Computed values

With HSE, we obtain for Sc2RuAl3 (P63/mmc) a calculated bandgap of 0.00 eV. Calculations on a neutral In vacancy in MgSc2Au4In (R-3m) (32-atom cell) with vdW-DF3-opt1 yield a density of states N(E) averaged over approximately E_F ± 0.4 eV of 0.517 states/eV per atom. Calculations on a neutral La vacancy in MgLaPtGe2 (I-4m2) (25-atom cell, from the pure elements) with GGA-PBEsol yield a defect formation enthalpy ΔH_f of 4.41 eV. With r²SCAN, we obtain for the (101) surface of Fe5Pt3Pd2 (P4/mmm) (10.6 Å film) a work function Φ of 4.42 eV.